DFT results

| crystal | space group | method | result |
|---|---|---|---|
| CrFe5Al6 | Cmmm | r²SCAN+SOC | orbital moments (spins along a, Cr) -0.004 μB; orbital moments (spins along b, Cr) -0.004 μB |
| Fe<sub>2</sub>NbB<sub>4</sub> | No. 71 | r²SCAN+SOC | orbital moments (spins along [0 1 −0.08], Fe) 0.052 μB; orbital moments (spins along a, Fe) 0.038 μB |
| Co<sub>8</sub>TaZr<sub>3</sub> | No. 160 | r²SCAN+SOC | orbital moments (spins along c, Ta) 0.065 μB; orbital moments (spins along a, Ta) 0.059 μB |
| C<sub>12</sub>H<sub>14</sub>MnN<sub>4</sub>O<sub>14</sub> | No. 2 | r²SCAN+SOC | orbital moments (spins along [0.16 −0.71 1], Mn) -0.005 μB; orbital moments (spins along [0.01 1 0.27], Mn) -0.002 μB |
| CrMgP<sub>2</sub>O<sub>7</sub> | No. 5 | r²SCAN+SOC | orbital moments (spins along [−0.65 0 1], Cr) -0.036 μB; orbital moments (spins along [0.70 0 1], Cr) -0.011 μB |
| RhMnGe | No. 189 | r²SCAN+SOC | orbital moments (spins along c, Mn) 0.019 μB; orbital moments (spins along c, Rh) 0.019 μB; orbital moments (spins along a, Mn) 0.020 μB; orbital moments (spins along a, Rh) 0.013 μB |
| Ni<sub>17</sub>ScLa | No. 160 | r²SCAN+SOC | orbital moments (spins along c, La) -0.010 μB; orbital moments (spins along c, Sc) -0.008 μB; orbital moments (spins along a, La) -0.009 μB; orbital moments (spins along a, Sc) -0.006 μB |
| gadolinium oxyfluoride | No. 166 | r²SCAN+SOC | orbital moments (spins along c, Gd) 0.015 μB; orbital moments (spins along a, Gd) 0.016 μB |
| AgCrSnS3 | Cmcm | r²SCAN+SOC | orbital moments (spins along a, Cr) -0.022 μB; orbital moments (spins along b, Cr) -0.022 μB |
| Pt<sub>2</sub>PdNi<sub>6</sub> | No. 136 | r²SCAN+SOC | orbital moments (spins along c, Pd) 0.015 μB; orbital moments (spins along a, Pd) 0.010 μB |
| AlGaCoFe | No. 47 | r²SCAN+SOC | orbital moments (spins along a, Co) 0.049 μB; orbital moments (spins along a, Ga) 0.000 μB; orbital moments (spins along c, Fe) 0.059 μB |
| In<sub>2</sub>MnCsCl<sub>5</sub> | No. 140 | r²SCAN+SOC | orbital moments (spins along c, Mn) 0.005 μB; orbital moments (spins along a, Mn) 0.006 μB |
| GaCo<sub>2</sub>Zr<sub>2</sub> | No. 15 | r²SCAN+SOC | orbital moments (spins along [3 0 −1], Zr) -0.005 μB; orbital moments (spins along [3 0 −1], Co) 0.048 μB |
| VNiTe<sub>2</sub> | No. 53 | r²SCAN+SOC | orbital moments (spins along a, V) -0.004 μB |
| Fe2NiB | I-4 | r²SCAN+SOC | orbital moments (spins along c, B) -0.003 μB; orbital moments (spins along a, B) -0.002 μB |
| Fe<sub>2</sub>VY | No. 123 | r²SCAN+SOC | orbital moments (spins along c, Y) -0.006 μB; orbital moments (spins along c, Fe) 0.065 μB; orbital moments (spins along a, Y) -0.009 μB |
| Fe<sub>2</sub>LaSiC | No. 63 | r²SCAN+SOC | orbital moments (spins along b, Fe) 0.086 μB; orbital moments (spins along b, Si) -0.004 μB; orbital moments (spins along a, Fe) 0.045 μB; orbital moments (spins along a, Si) -0.004 μB |
| Ti₂CrCu | P4/mmm, No. 123 | r²SCAN+SOC | orbital moments (spins along c, Cr) -0.013 μB; orbital moments (spins along a, Cr) -0.010 μB |
| CrBiTeO<sub>6</sub> | No. 163 | r²SCAN+SOC | orbital moments (spins along [−0.02 0 1], Cr) -0.031 μB |
| Fe3NiAl4 | P2/m | r²SCAN+SOC | orbital moments (spins along [1 0 −0.16], Ni) 0.007 μB |
| MnNi5Zn2 | I4/mmm | r²SCAN+SOC | orbital moments (spins along c, Mn) 0.016 μB; orbital moments (spins along a, Mn) 0.015 μB |
| FeCo2Ni3 | P21/m | r²SCAN+SOC | orbital moments (spins along [−0.82 0 1], Fe) 0.066 μB; orbital moments (spins along b, Fe) 0.053 μB |
| Co<sub>9</sub>HfSc<sub>2</sub> | No. 166 | r²SCAN+SOC | orbital moments (spins along c, Sc) -0.019 μB; orbital moments (spins along c, Hf) -0.038 μB; orbital moments (spins along a, Sc) -0.016 μB; orbital moments (spins along a, Hf) -0.041 μB |
| Fe2Pd3Pt3 | Pmmm | r²SCAN+SOC | orbital moments (spins along c, Fe) 0.072 μB; orbital moments (spins along b, Fe) 0.086 μB |